amorphous SiOCN with 11% H (modelled as Si40O40N18C10H14), reaction Si-C + H2S → Si-SH + H-C of one molecule with one Si-C bond, at one 2.03 Å bond picked for a low transition state, with the attacked Si bonded to 1 O, 1 N and 2 C, and the leaving C to 4 Si at angles of 99°, 115° and 116° to the bond by r²SCAN on r²SCAN+rVV10 geometries (remark: barely checked against measurements; the glass is a bond-switching model; probably about 0.2 eV too low, to judge by coupled cluster on molecules; the highest of 2 saddles) → ETS (vs. free gas + empty glass) 1.73 eV, activation energy Ea from the lowest-energy pre-reaction state at the bond 1.98 eV
CH3CH2OH* → CH3CHOH* + H* on Ru(0001) precovered with 1.3 cod nm⁻², 1.59 nm² cell, cod: 1,5-cyclooctadiene by rev-vdW-DF2 (remark: this method missed its lab check on clean surfaces' barriers; it binds differently on the clean surface; the clean surface's cell may differ in width) → transition-state destabilisation relative to the clean surface, both energies referenced to the gas (positive = less stable) 0.28 eV